Calculated properties

Ta3Al2C3Si2 [#160]
functional: PET-OMAD-S (machine-learned potential)
lowest optical phonon at the zone centre (negative if imaginary): 46.66 cm⁻¹

CdZn5S5Se [#156]
functional: PET-OMat-S (machine-learned potential)
lowest optical phonon at the zone centre (negative if imaginary): 34.31 cm⁻¹

AgIn [#123], +1% biaxial strain in the (100) plane, other dimensions held
functional: PET-OMat-S (machine-learned potential)
lowest optical phonon at the zone centre (negative if imaginary): 68.62 cm⁻¹

LaRe2SiC [#63]
functional: SevenNet-l3i5 (machine-learned potential)
lowest optical phonon at the zone centre (negative if imaginary): 78.30 cm⁻¹